Calculated properties

crystal & space group & system & theory & result \\
\hline
B6PBi3Sb2 & P3m1 & - & r²SCAN & energy of formation 0.5 eV per atom \\
ZrAl3-type Pd3In & - & +0.5% [001] uniaxial strain & r²SCAN & volume 16 Å³ per atom \\
C12H12Cl4N2Pd & P-1 & - & r2SCAN+D3(BJ) & calculated smallest direct gap 1.423 eV \\
Li2FeGaF7 & Imma & - & PBE+U & lattice constant a 7.402 Å; lattice constant b 10.46 Å; lattice constant c 7.045 Å \\
Ba6IrO & P-31m & - & HSE & energy of formation -0.7 eV per atom \\
C6H3Cl3 & C2/c & - & HSE06+D3 & volume 15 Å³ per atom \\
Y3Au & Cmcm & - & r²SCAN & energy of formation -0.5 eV per atom \\
SnPt3S8 & C2/m & +1.2% (100) biaxial strain & LDA & hole mass (harmonic mean over directions) 1.169 m_e \\
Th3P4-type Zr3N4 & - & - & LDA & energy of formation -2.0 eV per atom \\
In2AlGaS4 & P1 & - & GGA-PBEsol & density 4.018 g/cm³; mean distance to the nearest neighbour 2.436 Å; lattice constant a 5.940 Å; lattice constant b 6.022 Å; lattice constant c 6.729 Å; mean distance from the S site to its 2 nearest neighbours 2.295 Å \\
Cs2NaLi2Br5 & P1 & - & TASK & hole mass (harmonic mean over directions) 2.729 m_e \\
Ge2S5 & C2/m & - & GGA-PBEsol & energy of formation 0.0 eV per atom \\
TiCl2 & Fmm2 & +0.5% (010) biaxial strain & DD-RSH-CAM & calculated band gap 1.3 eV \\
Ba2SrAl2SnO9 & P-3m1 & - & GGA-PBEsol & density of states within about 0.4 eV of the Fermi level 0.708 states/eV per atom \\
IrMn & P4/mmm & +3.6% shear, axes [110] and [001] & BLYP+SOC & net moment 0.0 μB per atom \\
MnNi6Cd & P-6m2 & - & GGA-PBEsol & energy of formation 0.1 eV per atom \\